With PBEsol on HSE06 geometries, we obtain for an aluminum-on-tin substitution complexed with an antimony-on-tin substitution in rutile tin dioxide (space group P42/mnm) (charge +1, spin 1/2, about C1 symmetry, nucleus: Sb with 6 O at 1.99 to 2.02 Å, part of the defect, 4.14 Å from the atom with the most spin) (remark: the isotropic part lacks core polarization; in a test radical the isotropic part was over 25% off the all-electron value) a ¹²¹Sb isotropic hyperfine parameter a of -11.7 MHz and a b(¹²¹Sb) (hyperfine convention A∥ = a + 2b) of 0.22 MHz.